Calculated properties

As measured, bulk Si (Fd-3m) has a band gap of 1.1 eV (bulk). HSE06 predicts that the (001) surface plane of silicon (Si) (10.9 Å film, hydrogen-capped) has a calculated Eg of 1.85 eV. PBE gives the (100) surface plane of TiWO5 (Pmn21, No. 31) (5.7 Å film) a calculated Eg of 1.60 eV. HSE06@PBE predicts that GeSi2N4 (P21/m) has a calculated Eg of 5.08 eV. When CdSe (P63mc) is measured, the band gap is 1.7 eV (bulk). HSE06 gives cadmoselite (cadmium selenide) a calculated Eg of 1.64 eV.